Simulation summary

[optB88-vdW] PbYAsI₂ [P6̄m2], in the YPbPI₂ lattice: computed band gap = 0.60 eV